Simulation summary

GGA-PBEsol predicts that a slab cut parallel to the (111) plane of Pd₂Ni₆N (≈8-Å-thick layer with the outermost Ni substituted by V, indices in the ordered crystal's lattice basis) has a calculated band gap of 0.0 eV. HSE gives monoclinic SnSi₈C(010) (Cm, No. 8) (film thickness 5.6 Å) (remark: doubtful: the run may have ended in a false, metastable or unconverged electronic or spin state) a calculated band gap of 0.0 eV.